Crystal	Space group	Case	Theory	Remark	Electron affinity [eV]
CoTeI	-	2D form	DFT-HSE06	-	3.78
trigonal BaV2F6	P-31m	(11-20) surface, film thickness 8.3 Å	DFT-HSE06	not the ground state	1.81
Rb2PdSSe	Imm2	(100) surface, 3.7 Å film	r²SCAN+rVV10	-	3.13
InGaPAs	Pmm2	(010) surface, 18.3 Å film	r²SCAN+rVV10	-	4.23
tetragonal YAuO	P4/nmm	(100) surface, film thickness 3.8 Å	r²SCAN+rVV10	-	3.38
monoclinic BiSb2GaTe6	Cm	2D form, 3-layer slab	r²SCAN+D3(BJ)-ATM	doubtful	4.41
monoclinic MgZn2Se2Te	Cm	(010) surface, film thickness 6.2 Å	DFT-r2SCAN	-	3.33
trigonal In4N3As	P3m1	(11-20) surface, film thickness 3.7 Å	DFT-PBEsol	-	4.00
CaZnSn	F-43m	(110) surface, 7.0 Å film	DFT-HSE06	-	3.56
WMoVSe6	-	point defect v_{Se} (q = 0) (next to 1 V and 2 W) in a sheet, simulation box of 27 atoms	r²SCAN+rVV10	doubtful	5.07
Mo2SSeTe2	-	neutral Te vacancy (site 2 of 2) in a sheet, 36-atom cell	DFT-HSE06	doubtful	4.14
orthorhombic Ag2SnSTe2	Cmc21	(100) surface, film thickness 19.9 Å	DFT-HSE06	-	4.49
monoclinic SrBiBS4	C2/m	(001) surface, film thickness 14.6 Å	TASK	-	3.35
CrOCl	Pmmn	sheet, 1 layer	rev-vdW-DF2	-	5.15
Pb8S4Te3Se	-	sheet	DFT (LDA)	doubtful	3.43
SrCaMgP2	-	(110) surface slab, thickness: approx. 8 Å, indexing: ordered cell, substitution: Ba for outermost Ca	DFT-HSE06	-	1.40